## the aqueous cleavage of the Sn-O bond of Sn(OH)3-OSn(OH)3 (a cluster model of SnO2) by HF2⁻, no further explicit waters, etchant at 1 mol/L, a path on which the metal first binds the new group
B3LYP-D4/C-PCM results
remark: this method missed its lab check; the metal has fewer neighbors than in many solids, so may react far more easily than its film; the metal may hold too few waters; with so few waters the barrier may be far off; ωB97M-V's barriers on metals are below measured ones; forms with a further bridge, which can be much lower, were left out
Gibbs energy rise at 25 °C (between the two points that set ωB97M-V's barrier): 50.6 kJ/mol

## theta-Al2O3 [C2/m], N on O's site next to a vacancy of Al, charge -2, spin 1, on the Al site with 4 O at a mean 1.77 Å and the O site with 3 Al at a mean 1.83 Å, about Cs symmetry, nucleus: N with 2 Al at 1.93 Å, part of the defect and with the most spin
HSE06 hybrid DFT results
isotropic ¹⁴N hyperfine coupling a: 26.6 MHz
axial ¹⁴N hyperfine coupling b (A∥ = a + 2b): -21.3 MHz
quadrupole coupling eQVzz/h of ¹⁴N: -6.38 MHz
field-gradient asymmetry η: 0.06
net spin on the atom (in its Voronoi cell): 1.755 electrons
net s spin on the atom (in its PAW sphere): 0.042 electrons

## amorphous multicomponent oxide with In, Ga and Zn cations in a mole ratio of 1:4:1, O atom (neighbours Ga at 1.81 Å (which has 4 O), Zn at 1.88 Å (4 O), Zn at 2.05 Å (4 O); 2.63 Å from the defect) at an O vacancy (charge +2; the missing O was bonded to 2 In and 1 Ga; nearest metals In at 2.3 Å, Ga at 2.7 Å, In at 2.8 Å, Ga at 3.1 Å and Ga at 3.3 Å), 1 eV broadening applied, energy calibrant: measured ZnO peak
r²SCAN with a full core hole results
remark: not checked against measurements; a learned potential made the glass
peak cross-section of the O K-edge absorption (1st of 4 peaks): 1.04 Mb
peak cross-section of the O K-edge absorption (2nd of 4 peaks): 0.84 Mb
peak cross-section of the O K-edge absorption (3rd of 4 peaks): 0.44 Mb
peak cross-section of the O K-edge absorption (4th of 4 peaks): 0.48 Mb

## Cu [Fm-3m], adsorbed atomic B on the (100) surface, unreconstructed, with the step along [011], on the vicinal (9 -1 1) surface with terraces 11.4 Å wide, one B per 7.6 Å of step, with B at the step, bonded to 2 Cu of the step's foot and 2 Cu of the terrace
GGA-PBEsol results
height above the unrelaxed step edge: -1.02 Å
offset from the unrelaxed step edge towards the lower terrace: 2.41 Å
shortest B-Cu distance: 1.95 Å